Mn3Ir (No. 225)
functional: GGA-PBEsol
remark: doubtful
theoretical energy band gap: 0.00 eV
observed: Mn3Ir (L12 (AuCu3 type), Pm-3m): band gap 0 eV (metallic, no gap)

TiW2NbO8 (No. 35)
functional: HSE06
theoretical energy band gap: 0.00 eV

AuAgIn4 (No. 123), (101) slab, film 11.3 angstroms in thickness
functional: LDA
theoretical energy band gap: 0.00 eV

Mg4Ce2PtCu (No. 6)
functional: mBEEF
theoretical energy band gap: 0.00 eV

NaAgC2 (No. 123)
functional: GW (G₀W₀@r²SCAN)
theoretical energy band gap: 2.50 eV

La4YGa5 (No. 123), (110) slab, film 10.3 angstroms in thickness
functional: HSE06
theoretical energy band gap: 0.00 eV

Ga2Al3PAs4 (Imm2), (100) surface, 8.0 Å film
functional: mBEEF
theoretical energy band gap: 1.54 eV

Y6AsSb5 (No. 12)
functional: GGA-PBEsol
theoretical energy band gap: 0.00 eV

Hg2Zn3Te5 (Cm)
functional: HSEsol
theoretical energy band gap: 1.00 eV

Ni2P2O7 (No. 12), (110) slab, film 14.9 angstroms in thickness
functional: HSE06
remark: not the ground state
theoretical energy band gap: 4.40 eV

ordered Cd0.5Zn0.5S (No. 8)
functional: BEEF-vdW
theoretical energy band gap: 1.55 eV

HfIn2, (001) film, ≈13 Å thick, In → Ga substitution at the outermost In sites
functional: HSE06
theoretical energy band gap: 0.00 eV

Cu5GaAl2 (No. 139), (100) slab, film 8.4 angstroms in thickness
functional: HSE06
theoretical energy band gap: 0.00 eV

PtIn2 (No. 140), (101) slab, film 10.6 angstroms in thickness
functional: AM05
theoretical energy band gap: 0.00 eV

Ta4Mo3 (No. 160), (11-20) slab, film 11.3 angstroms in thickness
functional: HSE06
theoretical energy band gap: 0.00 eV

WIrCo2, (010) film, ~9 Å thick ({10-10} of the parent hexagonal lattice), outermost Ir replaced by Ru
functional: r²SCAN
theoretical energy band gap: 0.00 eV

Mg5SeS3Te (No. 8)
functional: r²SCAN
theoretical energy band gap: 2.48 eV

MgIr2O6 (P42/mnm)
functional: LDA
theoretical energy band gap: 0.00 eV

SrMg2PtSi (No. 107), (100) slab, film 11.0 angstroms in thickness
functional: SCAN+rVV10
theoretical energy band gap: 0.00 eV

Fr2SnI4 (No. 139), (100) slab, film 12.3 angstroms in thickness
functional: HSE06
theoretical energy band gap: 1.83 eV

Mn4NiAuN2 (No. 187), (11-20) slab, film 7.0 angstroms in thickness
functional: HSE06
theoretical energy band gap: 0.00 eV

NbCo4Al5 (No. 123), (110) slab, film 8.0 angstroms in thickness
functional: GGA-PBEsol
theoretical energy band gap: 0.00 eV

Sr3SeTe2 (No. 71), (010) slab, film 13.0 angstroms in thickness
functional: HSE06
theoretical energy band gap: 2.65 eV

WSnS3Se (No. 44)
functional: HSE06
theoretical energy band gap: 0.00 eV